Calculated properties

B-doped InGaZnO₄ (R3m, 25% of Ga sites substituted, 3.1×10²¹ cm⁻³), crystal with Ga and Zn in separate layers, periodic array of neutral dopants, at the undoped r2SCAN lattice, site symmetry 3m, no spin-orbit coupling
functional: HSE06 on r²SCAN geometries
remark: not checked against measurements; the valence band edge is ill-defined
calculated center of gravity of the in-gap impurity band relative to the valence-band maximum: 0.26 eV
calculated bottom of the impurity band in the band gap, measured from the valence band maximum: 0.13 eV
calculated top of the impurity band in the band gap, measured from the valence band maximum: 0.38 eV
filling fraction of the dopant-induced band in the gap: 100 %
B site-projected character of the impurity band (IB) within the bandgap: 0.0 %
fraction of the in-gap impurity band localized on the nearest neighbors of B: 47 %

gas-phase DEA reaction TaOCl + e⁻ → TaO⁻ + Cl
functional: PBE0-D3(BJ)//ωB97X-D3(BJ)
remark: not checked against measurements; a ground state's spin is unsure; lacks the spin-orbit correction
thermodynamic energy threshold E_thr at 0 K: 3.53 eV

O-atom loss on electron ionization of gaseous SeO₂Br₂ (products: SeOBr₂⁺ + O + 2 e⁻)
functional: PBE0-D3(BJ)//ωB97X-D3(BJ)
remark: not checked against measurements
thermodynamic energy threshold E_thr at 0 K: 12.47 eV

Al_i in amorphous Y₂O₃, q = +3, average of the lowest-energy sites of the cells
functional: DFT (r2SCAN)
remark: a learned potential made the glass
net atomic charge of Al from Bader analysis: 2.56 e
total spin magnetic moment: 0 μ_B